Task: estimate the LAK on r²SCAN geometries result for an O atom (bonded to 1 Ga and 2 Zn; 3.34 Å from the defect) at interstitial H (charge -1; as H on metal; nearest metals Ga at 1.5 Å, Zn at 2.8 Å, Zn at 2.9 Å, Ga at 3.1 Å and Ga at 3.2 Å) in amorphous Ga-Zn oxide (Ga:Zn = 1:1) (remark: such values missed their lab check; a learned potential made the glass; usually not the lowest form at this charge; the sign means little, as η is near 1).
Answer: oxygen-17 quadrupolar coupling C_Q -3.80 MHz

Task: estimate the HSE06 on r²SCAN geometries result for an O atom (bonded to 1 Ga and 2 Zn; 3.42 Å from the defect) at interstitial H (charge -1; as a hydroxyl; nearest metals Zn at 2.4 Å, Ga at 2.6 Å, Zn at 2.6 Å, Ga at 2.6 Å and Zn at 3.0 Å) in amorphous gallium-zinc oxide (1:2 Ga:Zn) (remark: such values missed their lab check; a learned potential made the glass; metals trap two of the electrons, and in HSE06 such forms are almost never as stable as charge +1).
Answer: oxygen-17 quadrupolar coupling C_Q 4.03 MHz